formula	symmetry	method	result
CaLa3Ni2Si2	P1, no. 1	r2SCAN	mean atomic volume 24 Å^3/atom
Y2SSe2	R3m, no. 160	SevenNet-l3i5+D3(BJ) (machine-learned potential)	compression modulus 41 GPa